Calculations on Ti5Be2B4 in #71 with DFT-r2SCAN yield a formation energy from the elements of -0.7 eV per atom.
Calculations on Rb2CuInCl6 in #225 with DD-RSH-CAM with spin-orbit coupling yield a calculated DD-RSH-CAM minimum direct gap minus fundamental gap of 0.00 eV.